skutterudite NdRu4Sb12, neutral antisite Sb on the Ru sublattice (Sb_{Ru}), 34-atom cell, from the pure elements
functional: GGA-PBEsol
energy of formation: 2.78 eV

(0 0 1)-oriented VIr2 surface (I4_1/amd), 11.5 Å film
functional: GGA-PBEsol
surface energy γ: 3.62 J/m^2

silver tetracyanoborate (P-43m)
functional: GGA-PBEsol
remark: doubtful
hole effective mass (harmonic mean over directions): 3.955 m₀

Cs3Na3As2 (R-3m), neutral Na vacancy, 32-atom cell
functional: LDA
total spin moment per cell: 0.931 μB
maximum local spin moment: 0.116 μB